crystal  space group  case  theory  remark  defect formation energy [eV]
NbTaTiC3  I4mm  neutral carbon vacancy (V_C) (next to 1 Nb, 1 Ta and 4 Ti), 30 atoms per supercell, pure elements as reference  r²SCAN  -  0.93
MnO  R-3m  neutral manganese vacancy (V_Mn), supercell of 28 atoms, under oxygen-rich conditions  LAK  doubtful: it includes the strain energy of another functional's geometry  -2.22
AlGaSb2  R3m  neutral antimony vacancy (V_Sb) (next to 1 Al and 3 Ga), 28 atoms per supercell, pure elements as reference  PBE  doubtful  2.80
Zr6CN5  P-3m1  neutral carbon interstitial (C_i), 36 atoms per supercell, pure elements as reference  PET-MAD-S 1.6 (machine-learned potential)  -  3.62
epsilon-Ti2N  P4_2/mnm  neutral hydrogen in an interstitial position (H_i), supercell of 24 atoms, under titanium-rich conditions  PBE  -  -0.47
MgCaO4  P2_1/c  neutral calcium-on-magnesium antisite defect (Ca_Mg), 24 atoms per supercell, pure elements as reference  AM05  doubtful: it includes the strain energy of another functional's geometry  -0.42
K6Si2O7  P21/c  neutral H interstitial, 30-atom cell, from the pure elements  PET-OMat-S+D3(BJ) (machine-learned potential)  -  1.48
ZrHf2CN2  P-3m1  neutral oxygen in an interstitial position (O_i), 24 atoms per supercell, pure elements as reference  rSCAN  doubtful: it includes the strain energy of another functional's geometry  -0.86